Computed values

Q: What does r2SCAN with semicore states give for a Zn atom (bonded to 4 O at 1.93 to 2.03 Å) in amorphous In-Zn oxide (In:Zn = 1:5) (defect-free, quenched sample 3) (remark: such values missed their lab check; a learned potential made the glass)?
A: The ⁶⁷Zn quadrupole coupling C_Q (eQV_zz/h) is 14.9 MHz.

Q: What does HSE06 on r2SCAN geometries give for a Zn atom (bonded to 4 O; 3.40 Å from the defect) at interstitial H (charge -1; as a hydroxyl; nearest metals Zn at 2.5 Å, Zn at 2.5 Å, Zn at 3.3 Å, Zn at 3.4 Å and Zn at 3.6 Å) in amorphous Ga-Zn-O with Ga:Zn = 1:5 (remark: such values missed their lab check; a learned potential made the glass; it may ionize in a larger cell; metals trap two of the electrons, and in HSE06 such forms are almost never as stable as charge +1)?
A: The ⁶⁷Zn quadrupole coupling C_Q (eQV_zz/h) is 27.1 MHz.

Q: What does HSE06 on r2SCAN geometries give for a Zn atom (bonded to 4 O; 2.49 Å from the defect) at an O vacancy with one H 4.2 Å away (charge -1; as H on metal; the missing O was bonded to 2 In and 2 Zn; the metals nearest to the vacant site are In at 1.6 Å, Zn at 2.0 Å, Zn at 2.5 Å, In at 3.1 Å and Zn at 3.3 Å) in amorphous In-Zn-O with In:Zn = 1:2 (remark: such values missed their lab check; a learned potential made the glass; it may ionize in a larger cell; metals trap two of the electrons, and in HSE06 such forms are almost never as stable as charge +1)?
A: The ⁶⁷Zn quadrupole coupling C_Q (eQV_zz/h) is 21.0 MHz.

Task: estimate the HSE06 on r2SCAN geometries result for a Zn atom (bonded to 4 O; 3.50 Å from the defect) at an O vacancy (charge +2; the missing O was bonded to 4 Zn; nearest metals Zn at 2.1 Å, Zn at 2.6 Å, Zn at 2.8 Å, Zn at 2.9 Å and Ga at 3.5 Å) in amorphous In-Ga-Zn oxide (In:Ga:Zn = 1:3:6) (remark: such values missed their lab check; a learned potential made the glass; the sign means little, as η is near 1).
Answer: ⁶⁷Zn quadrupole coupling C_Q (eQV_zz/h) -14.3 MHz

Task: estimate the HSE06 on r2SCAN geometries result for a Zn atom (bonded to 4 O; 3.83 Å from the defect) at an O vacancy (charge +2; the missing O was bonded to 1 In, 1 Ga and 2 Zn; nearest metals Zn at 2.1 Å, Zn at 2.3 Å, In at 2.4 Å, Ga at 2.4 Å and Zn at 3.3 Å) in amorphous In-Ga-Zn oxide (In:Ga:Zn = 2:1:3) (remark: such values missed their lab check; a learned potential made the glass).
Answer: ⁶⁷Zn quadrupole coupling C_Q (eQV_zz/h) 22.3 MHz

Q: What does HSE06 on r2SCAN geometries give for a Zn atom (bonded to 4 O; 2.03 Å from the defect) at an O vacancy (charge +2; the missing O was bonded to 2 In and 2 Zn; nearest metals Zn at 2.0 Å, In at 2.2 Å, Zn at 2.3 Å, In at 2.4 Å and In at 3.6 Å) in amorphous In-Zn-O with In:Zn = 2:1 (remark: such values missed their lab check; a learned potential made the glass; includes a lasting rearrangement of the glass)?
A: The ⁶⁷Zn quadrupole coupling C_Q (eQV_zz/h) is 46.3 MHz.

Q: What does LAK on r2SCAN geometries give for a Zn atom (bonded to 4 O; 2.96 Å from the defect) at an O vacancy with one H 3.9 Å away (charge -1; as H on metal; the missing O was bonded to 1 Ga and 3 Zn; the metals nearest to the vacant site are Zn at 1.5 Å, Zn at 1.6 Å, Zn at 1.8 Å, Zn at 2.0 Å and Zn at 3.3 Å) in amorphous Ga-Zn oxide (Ga:Zn = 1:2) (remark: such values missed their lab check; a learned potential made the glass; metals trap two of the electrons, and in HSE06 such forms are almost never as stable as charge +1)?
A: The ⁶⁷Zn quadrupole coupling C_Q (eQV_zz/h) is 20.8 MHz.

Q: What does LAK on r2SCAN geometries give for a Zn atom (neighbours O at 1.96, 1.99 and 2.04 Å; H at 1.67 Å; nearest metal Zn at 2.83 Å; 1.67 Å from the defect) at an O vacancy holding two H (charge 0; as two H on metals; the missing O was bonded to 4 Zn; nearest metals Zn at 1.7 Å, Zn at 2.0 Å, Zn at 2.5 Å, Zn at 3.1 Å and Zn at 3.4 Å) in amorphous In-Zn-O with In:Zn = 1:3 (remark: such values missed their lab check; a learned potential made the glass; includes a lasting rearrangement of the glass)?
A: The ⁶⁷Zn quadrupole coupling C_Q (eQV_zz/h) is -8.4 MHz and the electric field gradient asymmetry parameter is 0.60.

Task: estimate the HSE06 on r2SCAN geometries result for a Zn atom (bonded to 5 O and 1 H; to 5 O without the defect; 1.86 Å from the defect) at an O vacancy holding two H (charge 0; as two H on metals; the missing O was bonded to 3 Ga and 1 Zn; nearest metals Ga at 1.7 Å, Ga at 2.0 Å, Ga at 2.4 Å, Zn at 2.7 Å and Ga at 3.5 Å) in amorphous In-Ga-Zn oxide (In:Ga:Zn = 1:4:1) (remark: such values missed their lab check; a learned potential made the glass).
Answer: ⁶⁷Zn quadrupole coupling C_Q (eQV_zz/h) -30.2 MHz

Task: estimate the r2SCAN with semicore states result for a Zn atom (bonded to 4 O at 1.92 to 2.08 Å) in amorphous Ga-Zn oxide (Ga:Zn = 1:1) (defect-free, quenched sample 6) (remark: such values missed their lab check; a learned potential made the glass).
Answer: ⁶⁷Zn quadrupole coupling C_Q (eQV_zz/h) -16.3 MHz

Task: estimate the r²SCAN result for a Zn atom (bonded to 3 O; to 4 O without the defect; 2.70 Å from the defect) at an O vacancy (charge +2; the missing O was bonded to 2 Ga and 2 Zn; nearest metals Ga at 2.2 Å, Zn at 2.4 Å, Ga at 2.4 Å, Zn at 2.7 Å and Zn at 2.8 Å) in amorphous Ga-Zn oxide (Ga:Zn = 2:1) (remark: such values missed their lab check; a learned potential made the glass).
Answer: ⁶⁷Zn quadrupole coupling C_Q (eQV_zz/h) 54.9 MHz and electric field gradient asymmetry parameter 0.05

Q: What does HSE06 on r2SCAN geometries give for a Zn atom (bonded to 4 O; 2.53 Å from the defect) at interstitial H (charge +1; as a hydroxyl; nearest metals Zn at 2.5 Å, In at 2.6 Å, In at 2.7 Å, Zn at 2.9 Å and In at 3.1 Å) in amorphous In-Ga-Zn-O (In:Ga:Zn = 2:1:2) (remark: such values missed their lab check; a learned potential made the glass)?
A: The ⁶⁷Zn quadrupole coupling C_Q (eQV_zz/h) is -16.7 MHz.